First-principles data

## Rh$_3$Fe$_3$AsP$_2$ in Pm, no. 6
MACE-MPA-0 (machine-learned potential) results
remark: without LO-TO splitting
ω$_{max}$(Γ): 368 cm⁻¹

## Al$_3$P$_2$As in P3m1, no. 156, biaxial ε$_∥$ = -0.8%, (0001) plane
PW91 results
strain-induced change in total energy: 1.532 meV per atom
average in-plane normal stress (+ tensile, − compressive): -1.426 GPa

## ZrWC2 in R-3m
PBE results
DOS near E$_F$ (about ±0.2 eV): 0.285 states/eV per atom
Fermi velocity averaged over the Fermi surface: 5.993 10⁵ m/s

## SnCa$_2$PBr$_3$ in P4/mmm, no. 123, ε_[100] = +1.5%, uniaxial
r2SCAN results
DOS near E$_F$ (about ±0.2 eV): 0.092 states/eV per atom
strain-induced change in total energy: 1.642 meV per atom
σ$_{uniaxial}$ (tensile > 0): 1.199 GPa

## theta-Al2O3 in C2/m, +2% biaxial strain in the (001) plane
rigid-ion Morse (force field) results
lowest optical phonon frequency at Γ (imaginary shown as negative): 181.6 cm⁻¹

## CdAg$_2$GeSe$_4$ in Fmm2, no. 42
PBEsol0 results
theoretical energy gap: 1.40 eV

## Bi$_4$MnRuBa$_2$ in I-4m2, no. 119, biaxial ε$_∥$ = +1.5%, (001) plane
AM05 results
remark: doubtful
DOS near E$_F$ (about ±0.2 eV): 1.102 states/eV per atom

## SnZrSrBaO$_6$ in F-43m, no. 216, ε_[001] = +1.5%, uniaxial
HSE06@PBE results
theoretical smallest direct gap: 6.045 eV

## InAlAsSb in P3m1
PBE+D3 results
V/N: 28.9 Å3/atom

## ZnMg$_6$S$_7$ in R-3m, no. 166, biaxial ε$_∥$ = -0.75%, (0001) plane
PET-OMat-S+D3(BJ) (machine-learned potential) results
V/N: 16.8 Å3/atom

## SnCaLi in P6$_3$/mmc, no. 194
revPBE+D3(BJ) results
remark: doubtful: it includes the strain energy of another functional's geometry
enthalpy of formation: -0.47 eV/atom

## GaInSb$_2$ in P3m1, no. 156, +3% [11-20]/[1-100] shear strain
PET-MAD-S 1.6 (machine-learned potential) results
remark: without LO-TO splitting
ω$_{max}$(Γ): 205 cm⁻¹